First-principles data

GeBrAt (P3m1) by r²SCAN → computed maximum gap around the Fermi energy 2.006 eV, computed electronic gap between occupied and empty levels 2.006 eV
Ba2SrGa (P4/mmm), La substituting for Ba, 1 in 16 by BEEF-vdW (remark: doubtful: it includes the strain energy of another functional's geometry) → ΔE<sub>sub</sub> 0.16 eV
ordered Ga<sub>0.8</sub>Al<sub>0.2</sub>P (R3m) by r²SCAN → directional harmonic mean hole mass ⟨1/m<sub>h</sub>*⟩⁻¹ 0.252 m₀
PtCd<sub>3</sub>Ag (Cm) by SOGGA → computed energy gap 0.00 eV